compound; space group; system; functional; computed direct gap Eg,dir [eV]; measured
wurtzite AlN; #186; +2% biaxial strain in the (0001) plane; hybrid DFT (HSE06); 4.954; unstrained AlN (wurtzite, P63mc): band gap 6.0 eV (300 K)
TiHf2SiO8; #6; -; DFT (PBEsol); 1.936; -